DFT results

[HSE06 hybrid DFT] Zn₄TeO₇ (F-43m, #216): calculated minimum direct band gap = 1.56 eV, calculated Eg (with SOC) = 1.52 eV
[HSE06 hybrid DFT] rock-salt MnO (Fm-3m): calculated minimum direct band gap = 3.66 eV